Simulation summary

Crystal & System & Theory & Remark & Impurity segregation energy with respect to the substitutional position in bulk Al (negative = attractive) [eV] \\
\hline
Mg at the Σ13 (510)[001] symmetric tilt grain boundary in fcc Al & substituting for Al on the boundary plane, one solute atom per 1.22 nm² & r²SCAN & this method missed its lab check & -0.35 \\